Simulation summary

With HSE06, we obtain for tetragonal Ta<sub>8</sub>Ni<sub>3</sub>Pt in I4/m, No. 87 a calculated bandgap of 0.0 eV.
With revM06, we obtain for trigonal MgCd<sub>3</sub>Zn<sub>2</sub>S<sub>6</sub> in P3m1, No. 156 (-2% biaxial strain in the (11-20) plane) a calculated bandgap of 4.0 eV.